First-principles data

[r2SCAN] Al9Pd4Y11 in Cmmm: compression modulus = 74 GPa
[r2SCAN] Zr5BN4 in I4/m: compression modulus = 240 GPa